Calculated properties

[r2SCAN] K2NiF4-type NiLa2O4, (001) plane strained biaxially by -1%: net magnetization = 0.28 μB/atom
[LDA (VWN)] SbNiF6 in R-3: net magnetization = 0.15 μB/atom